At the vdW-DF2 level, Sn<sub>2</sub>BaO<sub>3</sub> (space group Cmcm) shows an electron effective mass of 0.33 electron masses. At the r²SCAN+SOC level, Sb substituting for Si (next to 4 Mo, 3 Si and 3 Ti) in Ti4Mo2Si5 (space group C2/c) (1 in 20) shows a density of states within about 0.4 eV of the Fermi level of 0.470 states/eV per atom. At the LDA+U level, 6H-BaFeO3 (space group P63/mmc) shows a density of states within about 0.4 eV of the Fermi level of 0.202 states/eV per atom, a spin polarisation near the Fermi level of 95.67 % and a largest spin moment on one atom of 4.159 μB. According to HSE, As substituting for Te in Be3ZnTe4 (space group P-43m) (1 in 32) has a substitution energy of 1.52 eV. At the PET-OMat-S (machine-learned potential) level, the MnAsSe (001) surface (space group P2<sub>1</sub>/c) (thickness t = 5.3 Å) shows a surface energy of 0.42 J/m². At the r²SCAN+D3(BJ)-ATM level, a sheet of In2Sb4Se4Te5 (space group Cm) (1 layer) shows a cleavage energy of 0.25 J/m². According to GGA-PBEsol, a neutral interstitial C atom (C<sub>i</sub>) in GaAgSc<sub>2</sub> (space group Fm-3m) (vs. pure elements, 32 atoms/cell) has a formation energy of 0.39 eV. At the r²SCAN level, a (11-20)-oriented Ir<sub>2</sub>PdNi surface (space group R-3m) (film 5.4 angstroms in thickness) shows a mean distance to the nearest neighbour of 2.498 Å, a distance between the film's outermost nuclei of 4.283 Å and a shortest distance between two atoms of 2.444 Å. At the SevenNet-0 (machine-learned potential) level, Ga<sub>3</sub>Mo<sub>3</sub>B (space group Imm2) (remark: doubtful: it relaxed to a cell whose proportions differ from the given one's by over 8%) shows a formation energy of 0.02 eV per atom. According to HSE12, La substituting for Y in Y2ScAlN4 (space group C2/m) (1 in 8) (remark: doubtful: the cells may differ in a second way, such as a distortion that only some of them made, so their differences needn't come from the stated change) has a calculated widest gap near the Fermi level of 1.910 eV and a calculated gap between filled and empty levels of 1.910 eV. At the r²SCAN+SOC level, a Zn atom occupying a Pt lattice site (Zn<sub>Pt</sub>) in Al<sub>3</sub>Pt<sub>2</sub> (space group P-3m1) (3.57% Zn-doped) shows a density of states within about 0.4 eV of the Fermi level of 0.168 states/eV per atom. According to GGA-PBEsol, the Ga<sub>2</sub>In<sub>3</sub>As<sub>4</sub>Sb (11-20) surface (space group R3m) (thickness t = 6.4 Å) has a surface energy of 0.52 J/m². According to GGA-PBEsol, a (100) film of Y3Sc7 (about 8 Å thick ({110} on the underlying cubic axes), with Hf for the outermost Sc) has a work function of 3.17 eV. At the GGA-PBEsol level, the Ca<sub>2</sub>AsH (100) surface (space group P4/nmm) (thickness t = 8.7 Å) shows a calculated band gap of 1.17 eV. According to HSE, a neutral interstitial Li atom (Li<sub>i</sub>) in Y<sub>3</sub>LaO<sub>6</sub> (space group R3) (30-site supercell) has a calculated widest gap near the Fermi level of 4.317 eV, a calculated gap between filled and empty levels of 1.274 eV, a net spin moment of the cell of 1 μB and a largest spin moment on one atom of 0.083 μB. At the HSE12 level, the PdRu<sub>3</sub>Zr<sub>2</sub>Si<sub>3</sub> (110) surface (space group Amm2) (thickness t = 3.5 Å) (remark: doubtful: it includes the strain energy of another functional's geometry) shows a surface energy of 2.41 J/m².